Compound  System  Functional  Remark  Initial-state In 1s binding-energy shift (relative to its element's mean in the defect-free film) [eV]  Initial-state In 1s binding-energy shift (relative to the same atom without the defect) [eV]
amorphous InGaZnO4 of low density (5.53 g/cm³)  In atom (bonded to 5 O; 3.12 Å from the defect) at interstitial H (charge +1; as a hydroxyl; nearest metals In at 2.6 Å, In at 2.6 Å, Ga at 2.8 Å, Zn at 3.1 Å and In at 3.1 Å)  r2SCAN meta-GGA  not checked against measurements; a learned potential made the glass; includes a lasting rearrangement of the glass; without the cell's charged background, about 0.2 eV higher per unit of positive charge; with the core hole its sign may differ  -0.33  0.01